Compound & Case & Functional & Remark & Mean bond distance of the stretching bonds [Å] & Cartesian interatomic force constant along the bond [eV/Å²] & Portion of the band attributable to the stated motion [%] \\
\hline
a-SiO$_2$ surface at a coverage of 4.1 OH/nm² & band of the Si-O stretch of OH bonded to Si (2 modes per cell) at the reacting site before the step O-H* + (O)2Hf(NEtMe)2* → (O)3Hf(NEtMe)* + HNEtMe (earlier: Hf(NEtMe)4 binds at O-H and loses NEtMe as HNEtMe, then the grafted group loses NEtMe as HNEtMe to another O-H), simulation cell of 1.5 nm² & r2SCAN+rVV10 & one small patch, and a learned potential made the glass & 1.600 & 31.1 & 31 \\